DFT results

compound  space group  method  result
Mn8NbTi3  #156  r2SCAN  Mn–Mn nearest-neighbor distance 2.42 angstrom; Ti–Ti nearest-neighbor distance 2.86 angstrom; minimum titanium–niobium bond distance d_min 2.87 angstrom
Pb3TlBr7  #12  r²SCAN+rVV10  electron effective mass 0.57 mₑ